rev-vdW-DF2 predicts that B2* → 2 B* on Co/Si-terminated CoSi(100) (remark: the saddle has no imaginary mode on a rigid slab; the surface itself rearranges) has a net Bader charge on the adsorbate in the transition state of -1.58 e.